non-crystalline In–Ga–Zn oxide with [In]:[Ga]:[Zn] = 2:2:1, O atom (bonded to 3 In and 1 Ga; 3.76 Å from the defect) at interstitial H (charge -1; as a hydroxyl; nearest metals Ga at 2.6 Å, In at 2.6 Å, Ga at 2.6 Å, In at 2.7 Å and Ga at 3.1 Å) by HSE06 on r2SCAN geometries (remark: such values missed their lab check; a learned potential made the glass; it may ionize in a larger cell; metals trap two of the electrons, and in HSE06 such forms are almost never as stable as charge +1) => C_Q (e²qQ/h) of ¹⁷O 3.80 MHz
reaction MoCl* → Mo* + Cl* on Mo/N-terminated β-Mo2N(001) by rev-vdW-DF2 => transition-state Mo–Cl bond length for the bond being broken 3.15 Å, abs(ν_imag) at the TS, rigid slab 85 1/cm, net Bader charge of the adsorbate at the transition state -0.54 e, zero-point energy correction to the forward activation energy -0.01 eV
Rh in Fm-3m, Mg on Rh's site at the coherent twin boundary on (111) by DFT-r2SCAN (remark: this method missed its lab check) => change in fault energy per 1% of sites, estimated for a dilute random solid solution -6.4 mJ/m²
step in which adsorbed IrCl(CO)3 and adsorbed AlH3 react to give adsorbed Ir(CO)3 and adsorbed AlH3Cl on Al/Ir-terminated IrAl(110) by rev-vdW-DF2 (remark: this method missed its lab check; a bond is so stretched that an adsorbate may be little more than its pieces; the path may rise further; the barrier may be far too high, as the path may not begin at the reactant's lowest pose; only an estimate, as no saddle converged) => transition-state energy relative to the separately adsorbed reactants 1.07 eV
tetragonal P4mm BaTiO3(001) slab between two VN(001) contacts held at the same potential, 17 cation planes thick, ending in BaO, rock-salt VN strained to fit the film, abrupt single-domain model, planes counted from the interface that the polarization points away from by r2SCAN+rVV10 (remark: not checked against measurements) => average Bader charge of the cations in cation plane 1 1.50 e, average Bader charge of the cations in cation plane 2 2.18 e, average Bader charge of the cations in cation plane 3 1.56 e, average Bader charge of the cations in cation plane 4 2.25 e, average Bader charge of the cations in cation plane 5 1.56 e, average Bader charge of the cations in cation plane 6 2.27 e
an isolated pair of neutral Ga and Te atoms, lowest electronic state found, head-on collision, by centre-of-mass energy by scalar-relativistic LDA (remark: not checked against measurements) => r_min at 1000 eV 0.647 Å, r_min at 3000 eV 0.4619 Å
gas-phase reaction MoHCl3(PMe3)2 → MoCl2(PMe3)2 + HCl by transition-state theory on ωB97M-V//PBE0-D3(BJ) (remark: not checked against measurements; the products need a change of spin) => lg(k∞/s⁻¹) at T = 200 °C -5.5, lg(k∞/s⁻¹) at T = 300 °C -2.1, lg(k∞/s⁻¹) at T = 400 °C 0.2
gaseous MoF4, name: molybdenum tetrafluoride by binary-encounter-Bethe (BEB) theory on Hartree-Fock orbitals with an ωB97M-V threshold (remark: not checked against measurements; Hartree-Fock's electronic state may differ from DFT's) => σ_max (total electron-impact ionization) 7.47 Å², position of the maximum in the electron ionisation cross-section 120 eV
amorphous SiO2 surface at a coverage of 4.1 OH per nm², O atom (in C3H9O3Si; bonded to C and Si; one of 2 alike) of the adsorbed product of the step O-H* + SiPh(OMe)3 → O-Si(OMe)3* + C6H6, at a coverage of 0.69/nm² by PBEsol ΔSCF on r2SCAN+rVV10 geometries (remark: its lab check passed, but had no case like this; one small patch, and a learned potential made the glass; the surface is metastable, as it has a lower form; the product may have lower forms) => O 1s XPS binding energy referred to the vacuum level of the surface before adsorption and calibrated to a single measured peak 538.24 eV, ΔE_B(O 1s) relative to the substrate line 0.08 eV
the product complex of the gas-phase ligand exchange HfF4 + Si2H6 → HfHF3 + SiH3SiH2F, singlet by ωB97X-D3(BJ) => Hf–F distance (bond broken in the reaction) 2.31 Å, bond order (Mayer) of the Hf–F bond broken on going from reactants to products 0.23, Si–H distance (bond broken in the reaction) 2.62 Å, bond order (Mayer) of the Si–H bond broken on going from reactants to products 0.04, Hf-H bond distance (bond that forms during the reaction) 1.88 Å, MBO(Hf–H) for the bond formed during the reaction 0.88
β-Ga2O3 (C2/m) with Sc on 1.67% of the Ga sites (6.3×10²⁰ cm⁻³), periodic array of neutral dopants, site beside 6 O, at the undoped r2SCAN lattice, no spin-orbit coupling by LAK on r2SCAN geometries (remark: not checked against measurements) => mean E − E_VBM of the Sc d level in the CB 6.06 eV, lowest energy of the scandium d level in the conduction band, referenced to the top of the valence band 5.79 eV, upper edge of the Sc d level in the conduction band relative to the VBM 6.34 eV, electron filling of the scandium d level resonant with the conduction band 0.0 %, weight on the Sc site of the Sc d level in the CB 60 %
gaseous Al(EtCp)Me⁻, rearranged, anion of: (ethylcyclopentadienyl)(methyl)aluminium by ωB97M-V//ωB97X-D3(BJ) => ground-state multiplicity 1
F⁻ formation from gaseous TeOF by electron-induced ion-pair dissociation, leaving TeO⁺ by CCSD(T)//ωB97X-D3(BJ) (remark: not checked against measurements) => thermochemical threshold E_th(0 K) 9.53 eV
CCHCO adsorbed on the Ru (10-15) facet by RPBE//rev-vdW-DF2 (remark: the same calculation in rev-vdW-DF2 missed its lab check) => formation energy referenced to gas-phase CH4, H2O and H2 4.39 eV
non-crystalline In–Ga–Zn oxide with [In]:[Ga]:[Zn] = 10:1:1, O atom (of a hydroxyl; neighbours In at 2.12 Å (which has 6 O), In at 2.20 Å (5 O); H at 0.968 Å; 0.97 Å from the defect) at an O vacancy holding two H (charge +2; as one H on metal and a hydroxyl; the missing O was bonded to 3 In; nearest metals In at 1.8 Å, In at 2.3 Å, In at 2.3 Å, In at 3.2 Å and In at 3.6 Å) by LAK on r2SCAN geometries (remark: such values missed their lab check; a learned potential made the glass) => C_Q (e²qQ/h) of ¹⁷O -7.06 MHz, quadrupolar asymmetry 0.57
one Cs atom on free-standing monolayer 1H-MoS2 with a vacancy of one Mo and all its six S neighbours by r2SCAN+rVV10 (remark: this method missed its lab check; the empty opening is metastable) => adsorption energy at the most stable site, relative to the isolated atom (positive = bound) 3.81 eV, energy at the penetration transition state, referenced to the free atom -1.87 eV, energy at the most stable site relative to bulk Cs -3.03 eV, ΔE_TS for passing through the sheet (ref. bulk Cs) -1.10 eV, most favorable site energy, adatom on the perfect sheet as reference -1.63 eV, ΔE_TS for passing through the sheet (ref. adatom on pristine sheet) 0.31 eV